DFT results

## ZnRhTh in Pnma, (210) surface
PET-MAD results
adsorption energy of whole CH4 by a learned potential, which relaxed the structures: -0.30 eV